Ag substituting for Pb in PbF2 (Fm-3m) (1 in 8) was studied in PBE, where its calculated widest DOS gap near the Fermi level E_F equals 4.324 eV and its calculated energy separation between the highest filled and lowest empty states equals 0.000 eV. Measurements on undoped PbF2 (CaF2 type, Fm-3m) find a band gap of 5.0 eV (approximate).
Within PBEsol, a substitutional Pb impurity at the Bi site (site 3 of 3) in t-platinum dibismuthide (16.7% Pb) is found to have an average DOS within approximately ±0.4 eV of the Fermi level of 0.437 states/eV per atom.